YbNiGa (Pnma); r2SCAN (remark: doubtful); formation energy: -0.56 eV/atom